Formula & Space group & System & Functional & Remark & Result \\
\hline
AgCs$_2$F$_4$ & I4/mmm & - & r²SCAN & - & DOS near E$_F$ (about ±0.2 eV) 0.447 states/eV per atom \\
Y$_4$SiSe$_3$ & I4/mmm & (100) surface plane, thickness t = 11.4 Å & r²SCAN & - & E$_{surf}$ 0.66 J/m² \\
Mn2Fe5Co & I4mm & (100) surface, 7.9 Å film & r²SCAN & doubtful & electron work function 4.42 eV \\
LiGaO$_2$ (lithium gallate) & I$\bar{4}$2d & (110) surface plane, thickness t = 4.7 Å & HISS & - & electron affinity (EA) 2.55 eV \\
Al$_4$GaN$_2$P$_3$ & I$\bar{4}$m2 & - & r²SCAN & doubtful: the gap is so narrow that the bands may be inverted & electron effective mass 0.15 m_0 \\
BeCsCl$_3$ & C2/m & Br replacing Cl (3-fold site), site fraction 1/18 & HSE06 & - & a 11.67 Å; lattice parameter b 9.062 Å; c lattice constant 5.753 Å; average distance from the impurity site to the 2 nearest atoms 2.256 Å; change in cell volume per atom 0.760 % \\
Ru$_2$NiSi$_2$ & Pmma & - & MACE-MPA-0 (machine-learned potential) & - & Debye temperature (elastic) 407.3 K \\
ZrMgSb & I4/mmm & (001) surface plane, thickness t = 22.1 Å & MS-B86bl & - & electron work function 3.39 eV \\
Cd$_3$Mg$_3$S$_5$Te & Cm & P replacing S (site 3 of 5), site fraction 1/15 & PBEsol & - & substitution energy 2.28 eV \\
CuC$_4$N$_2$H$_4$Cl$_2$ & C2/m & isolated sheet, layer count 3 & rVV10 & - & cleaving energy 0.40 J/m² \\
Al$_3$Ni$_2$Ru$_2$Ti & Cm & Sc replacing Ti, site fraction 1/4 & r²SCAN & - & a 5.795 Å; lattice parameter b 11.79 Å; c lattice constant 3.047 Å; average distance from the impurity site to the 14 nearest atoms 2.773 Å; change in cell volume per atom 0.831 % \\
LaYNi4Ga2 & P-6m2 & Zn substituting for Ni (next to 3 Ga, 1 La, 3 Ni and 3 Y), 1 in 16 & r2SCAN+rVV10 & - & DOS near E$_F$ (about ±0.4 eV) 0.605 states/eV per atom \\
HfZrTiVTe8 & Cm & - & PBEsol+DMFT & - & maximum PM-phase persistent d-shell moment 1.852 μB; maximum equal-time d-shell moment 2.444 μB; effective mass enhancement 2.666 \\
CaCuO2 & P4/mmm & neutral Li interstitial, 32-atom cell & r²SCAN & - & maximum displacement of a host atom from its unrelaxed position 0.450 Å \\
W$_2$SrO$_6$ & C2/m & - & PBEsol & without LO-TO splitting & highest phonon wavenumber at q = 0 (without LO–TO splitting) 763 1/cm \\
Al$_2$NiLu & Cmcm & (001) surface plane, thickness t = 16.9 Å & BLYP & - & DOS near E$_F$ (about ±0.2 eV) 0.554 states/eV per atom \\